| crystal | symmetry | system | theory | remark | result |
|---|---|---|---|---|---|
| clean TiN(100) after replacing N with 2 O at 2.8 nm⁻² | - | recoil ejection of O from the surface, individual trajectory of oxygen recoiling perpendicularly outward from the very top of the slab, initial kinetic energy 8.519 eV, 1 O–Ti bond to the surface, 0 K, 0.71 nm² cell | r2SCAN molecular dynamics | - | kinetic energy of the O along the normal (at 5.66 fs) 5.73 eV; kinetic energy of the O along the normal (at 12.96 fs) 3.40 eV; kinetic energy of the O along the normal (at 20.58 fs) 2.29 eV; kinetic energy of the O along the normal (at 31.89 fs) 1.46 eV; kinetic energy of the O along the normal (at 45.88 fs) 1.03 eV; kinetic energy of the O along the normal (at 59.19 fs) 0.85 eV |
| W(110) with 3.5 Br per nm² on its terrace | - | etch step *WBr4 + *Br → WBr5(g) (the W is an adatom, and takes Br from the terrace), 1.13 nm² cell | r2SCAN+rVV10 | a structure isn't fully relaxed; other bonds change too; the saddle may be that of another motion | zero-point correction to the activation barrier 0.00 eV |
| single Sn adatom at a close-packed step of Cu(100) | - | - | transition-state theory on r2SCAN+rVV10 | this method missed its lab check on barriers | rate per path of descending the step by a hop (25 °C) 0.0016 s⁻¹; rate per path of descending the step by a hop (100 °C) 1.8 s⁻¹; rate per path of descending the step by a hop (250 °C) 5400 s⁻¹; rate per path of descending the step by a hop (400 °C) 450000 s⁻¹ |
| P21/c ZrO₂ co-doped with 3.12% Al on the cation sublattice and 1.56% H on the anion sublattice | - | 0 GPa, Zr₃₁AlO₆₃H quasirandom supercell, single configuration | HSE | - | mean static permittivity (at fixed strain) 18.7; lowest principal static permittivity (at fixed strain) 15.9; middle principal static permittivity (at fixed strain) 19.5; highest principal static permittivity (at fixed strain) 20.8 |
| the gas-phase insertion RhH(CO)4 + SiF2 → Rh(SiHF2)(CO)4 | - | - | ωB97X-D3(BJ) | - | Hirshfeld charge on the Rh in the product 0.14 e; Hirshfeld charge on the Si in the product 0.32 e |
| the reaction cyclo[C(CH)CHCHCHCH]* → cyclo[CCHCHCHCH]* + CH* on Si-terminated HfSi(210) (axes b < c < a) | - | - | optB88-vdW//rev-vdW-DF2 | not checked against measurements | reaction energy (each species adsorbed separately) -0.29 eV |
| tellurobismuthite (Bi₂Te₃) | - | Si in an interstitial position (Siᵢ) | r2SCAN+rVV10 with HSE06 band edges | a lower state may be missing; this method missed its lab check on levels | zero phonon line (hole capture at charge +3) 0.49 eV; relaxation energy (hole capture at charge +3) 0.21 eV; mean phonon energy (hole capture at charge +3) 14 meV; lower bound on the Huang Rhys factor (hole capture at charge +3) 14.9; classical barrier to nonradiative capture (hole capture at charge +3) 0.09 eV; emission width at 300 K (hole capture at charge +3) 0.25 eV |
| TiSi₂ | #63 | Cl bound to the Ti vacancy, Cl uptake from HCl with H₂ evolution, at a site bordered by 8 Si, counting the cost of creating the vacancy by moving one Ti to its elemental phase | r2SCAN+rVV10 on rescaled r2SCAN geometries | not checked against measurements | solution energy (without zero-point energy) 6.85 eV; solution energy (with zero-point energy from r2SCAN) 6.84 eV |